DFT results

## InGa3AlAs2Sb3 (space group Cm, monoclinic), at 3 GPa
HSE06 results
remark: without LO-TO splitting
highest Γ-point phonon frequency: 348 cm-1